First-principles data

| formula | system | functional | remark | result |
|---|---|---|---|---|
| Zn₂SnO₄ (P₄₁₂₂) doped with 3.1×10^21 cm^-3 Cl on O sites (6.25% substitution) | periodic array of neutral dopants, site beside 3 Zn and 1 Sn, at the undoped r2SCAN lattice, no spin-orbit coupling | TASK on r2SCAN geometries | not checked against measurements | shift on doping of the lowest level into which the valence band edge splits -0.316 eV; spectral weight of the lowest level into which the valence band edge splits 8 %; shift on doping of the second-lowest level into which the valence band edge splits -0.241 eV; spectral weight of the second-lowest level into which the valence band edge splits 12 %; shift on doping of the third-lowest level into which the valence band edge splits -0.170 eV; spectral weight of the third-lowest level into which the valence band edge splits 7 % |
| Sb-substituted cubic SrTiO₃ (Pm-3m) ([Sb] = 1.0×10²¹ cm⁻³, 6.25% of Ti sites) | periodic neutral impurities, r2SCAN lattice of the undoped host, spin-orbit coupling neglected | r2SCAN meta-GGA | not checked against measurements; forms that distort the whole host were lower | shift on doping of the lowest level into which the valence band edge splits -0.189 eV; spectral weight of the lowest level into which the valence band edge splits 17 %; shift on doping of the second-lowest level into which the valence band edge splits -0.051 eV; spectral weight of the second-lowest level into which the valence band edge splits 82 % |
| BP:O (F-43m, [O] = 1.3×10²¹ cm⁻³, 3.12% of the P sublattice) | periodically repeated neutral impurity with 3m point symmetry, at the pure host's r2SCAN lattice constants, SOC not included | LAK on r2SCAN geometries | not checked against measurements | shift on doping of the lowest level into which the valence band edge splits (majority spin) -0.191 eV; spectral weight of the lowest level into which the valence band edge splits (majority spin) 21 %; shift on doping of the second-lowest level into which the valence band edge splits (majority spin) -0.126 eV; spectral weight of the second-lowest level into which the valence band edge splits (majority spin) 63 %; shift on doping of the third-lowest level into which the valence band edge splits (majority spin) 0.504 eV; spectral weight of the third-lowest level into which the valence band edge splits (majority spin) 10 % |
| GaAs:Ca (F-43m, [Ca] = 1.4×10²¹ cm⁻³, 6.25% of the Ga sublattice) | periodic neutral impurities, r2SCAN lattice of the undoped host, spin-orbit coupling neglected | LAK on r2SCAN geometries | not checked against measurements | shift on doping of the lowest level into which the valence band edge splits -0.693 eV; spectral weight of the lowest level into which the valence band edge splits 8 %; shift on doping of the second-lowest level into which the valence band edge splits 0.094 eV; spectral weight of the second-lowest level into which the valence band edge splits 88 % |
| In₂O₃ in the Ia-3 structure with 1.56% substitution of In by Hf (4.8×10²⁰ cm⁻³) | neutral dopants periodically arranged on sites of symmetry 2 with 6-fold oxygen coordination, undoped lattice constants from r2SCAN, SOC omitted | TASK on r2SCAN geometries | not checked against measurements; another form is close in energy, and other methods may prefer it | shift on doping of the lowest level into which the valence band edge splits -0.163 eV; spectral weight of the lowest level into which the valence band edge splits 11 %; shift on doping of the second-lowest level into which the valence band edge splits -0.010 eV; spectral weight of the second-lowest level into which the valence band edge splits 86 % |
| Cd-substituted cubic BN (F-43m) ([Cd] = 5.3×10²¹ cm⁻³, 6.25% of B sites) | periodic neutral impurities, r2SCAN lattice of the undoped host, spin-orbit coupling neglected | r2SCAN meta-GGA | not checked against measurements; its carriers are neither clearly free nor bound; the valence band edge is ill-defined | shift on doping of the lowest level into which the valence band edge splits (majority spin) -0.886 eV; spectral weight of the lowest level into which the valence band edge splits (majority spin) 44 %; shift on doping of the second-lowest level into which the valence band edge splits (majority spin) 0.617 eV; spectral weight of the second-lowest level into which the valence band edge splits (majority spin) 42 % |
| bulk AlAs (F-43m) in which 3.12% of the arsenic sites are occupied by silicon (impurity density 6.8×10²⁰ cm⁻³) | periodic neutral impurities, r2SCAN lattice of the undoped host, spin-orbit coupling neglected | HSE06 on r2SCAN geometries | not checked against measurements | shift on doping of the lowest level into which the valence band edge splits -0.436 eV; spectral weight of the lowest level into which the valence band edge splits 14 %; shift on doping of the second-lowest level into which the valence band edge splits 0.179 eV; spectral weight of the second-lowest level into which the valence band edge splits 86 % |